Simulation summary

compound & symmetry & system & functional & remark & net spin moment [μB/atom] \\
\hline
CaFeNiAs2 & - & (100)-oriented film, ~8 Å thick, outermost As replaced by P & r2SCAN & - & 0.55 \\
MnSeO4 & Cmcm & - & PBEsol & - & 0.83 \\
CrMoCN & P-3m1, #164 & (11-20)-oriented surface, 5.5 Å thick film & r2SCAN+rVV10 & doubtful & 0.24 \\
RbCrSe2 & R-3m, #166 & (11-20)-oriented surface, 5.7 Å thick film & optB88-vdW & - & 0.75 \\
BaLaFeO4 & I4mm, #107 & (100)-oriented surface, 7.5 Å thick film & HISS & - & 0.71 \\
CrSeBr & Pmmn, #59 & 2D sheet, 1L & HSE06 & - & 1.00 \\
AgCrTe2 & R-3m & - & PBEsol & - & 0.75 \\
V2CoNi2Si4 & P3m1, #156 & (11-20)-oriented surface, 7.5 Å thick film & BLYP & - & 0.40 \\